zinc-blende boron phosphide, Mo incorporated on the B sublattice (MoB), uncharged, spin magnetic moment 1 μ_B
functional: r2SCAN meta-GGA
remark: rough, as its electronic state depends on the k-points
distance from Mo to P (the 4 nearest P): 2.24 Å
stretching force constant between Mo and P (the 4 nearest P): 17.6 eV/Å²